DFT results

Calculations on Rh(430) surface [Fm-3m] (stepped surface with (110) terraces, unreconstructed) with GGA-PBEsol (remark: not checked against measurements) yield a surface energy σ of 3.0 J/m^2.
Calculations on a free-standing (001) film of 6 cation layers cut from antipolar orthorhombic (Pbca) ZrO2 (indexed on a 10.1 × 5.3 × 5.1 Å cell, with 2 HF taken up on each face per 53 Å² cell) with r2SCAN on r2SCAN+rVV10 geometries (remark: not checked against measurements) yield a surface energy σ (mean of both faces, relative to the crystal and free HF at 0 K) of 0.1 J/m^2, a ΔE vs. bulk m-phase (P21/c) and free HF at 0 K of 71.2 meV per cation and a total energy of the corresponding bulk phase relative to the bulk m-phase (P21/c) of 39.8 meV per cation.
Calculations on Co(4-1-30) surface [P6₃/mmc] (vicinal, unreconstructed, terrace plane: (10-10), terrace termination: short d12, edge termination: 2nd lowest PBEsol energy, min. CN: 5 (Co)) with GGA-PBEsol (remark: not checked against measurements) yield a surface energy σ of 3.1 J/m^2. In experiments on Co (Fm-3m), the mean surface energy is 2.282 J/m² (high temperature, near melting point).
With r2SCAN on r2SCAN+rVV10 geometries, we obtain for a free-standing rock-salt (Fm-3m) ZnO(100) slab with 8 cation layers (2×2 slab, coverage of 2 HF per 36 Å² on each face) (remark: not checked against measurements) a surface energy σ (mean of both faces, relative to the crystal and free HF at 0 K) of -0.5 J/m^2, an energy with respect to bulk wurtzite (P63mc) and gas-phase HF at 0 K of 139.5 meV per cation, a ΔE of the parent bulk phase versus wurtzite (P63mc) of 203.3 meV per cation and a reaction energy per HF taken up by the bare film (negative if exothermic) of -1.443 eV.
With one-shot HSE06 on r2SCAN+rVV10 orbitals and geometries, we obtain for a free-standing (201) film of 8 cation layers cut from antipolar orthorhombic (Pbca) Hf0.5Zr0.5O2 (indexed on a 10.0 × 5.2 × 5.1 Å cell, Hf and Zr in alternate planes, with 6 H2O taken up on each face per 75 Å² cell) (remark: the same calculation in r2SCAN+rVV10 missed its lab check) a surface energy σ (mean of both faces, relative to the crystal and free H2O at 0 K) of -0.1 J/m^2 and a reaction energy per H₂O taken up by the bare film (negative if exothermic) of -1.223 eV.
With r2SCAN on r2SCAN+rVV10 geometries, we obtain for an unsupported ultrathin film of rutile-phase TiO₂ (P42/mnm) consisting of 6 cation planes parallel to (100) (2×2 slab, coverage of 5 HF per 54 Å² on each face) (remark: not checked against measurements) a surface energy σ (mean of both faces, relative to the crystal and free HF at 0 K) of -0.9 J/m^2 and a reaction energy per HF taken up by the bare film (negative if exothermic) of -1.257 eV.